Simulation summary

trigonal TaNb3V2C3 [P3m1], neutral Nb on the Ta site, 36-atom supercell, elemental reference states
functional: r2SCAN+SOC
remark: doubtful: it includes the strain energy of another functional's geometry
formation enthalpy: 0.20 eV

Bi2Se2Te, S at the Se position (3-fold site) in a sheet, with 25% sulfur
functional: PBEsol
remark: doubtful
ionization potential (IP): 5.44 eV

trigonal YSc3C2S2 [P3m1]
functional: WC
remark: doubtful: it includes the strain energy of another functional's geometry
heat of formation: -1.38 eV atom⁻¹

tetragonal Rb2NaMnF6 (100) [I4/mmm], 5.9 Å thick
functional: r2SCAN+rVV10
total magnetic moment per atom: 0.40 μ_B/atom

trigonal Hf4Ti2CN5 [P3m1], neutral N vacancy (site 1 of 5), simulation box of 48 atoms
functional: r2SCAN+SOC
electronic density of states near the Fermi level (within about 0.4 eV): 0.318 states/eV per atom

trirutile Ta2VO6, Ge at the O position (site 1 of 2), 1 of 24 replaced
functional: r²SCAN
remark: not the ground state
theoretical largest Eg near the Fermi energy: 0.262 eV
theoretical electronic gap between occupied and empty levels: 0.262 eV

HfPdCu, (110) film, about 7 Å thick, with Mn for the outermost Cu
functional: HSE06
theoretical Eg: 0.00 eV

cubic Nb6CoRh [Pm-3]
functional: HISS
theoretical Eg: 0.00 eV

monoclinic Pd2Co2Ni2SiGe2 [Pm]
functional: SevenNet-0 (machine-learned potential)
K0: 175 GPa

hexagonal Ca3PtAl3Sn2 (10-10) [P-62m], 18.8 Å thick
functional: HSE06
electronic density of states near the Fermi level (within about 0.2 eV): 0.362 states/eV per atom

hexagonal IrNi5 [P-62m], neutral Ir vacancy, simulation box of 36 atoms
functional: PBEsol+DMFT
max. long-lived d moment (PM state): 0.408 Bohr magnetons
maximum short-time (τ = 0) d-shell moment: 1.061 Bohr magnetons

cubic MnFe2Ge (110) [F-43m], 4.0 Å thick
functional: PBEsol
electron work function: 4.69 eV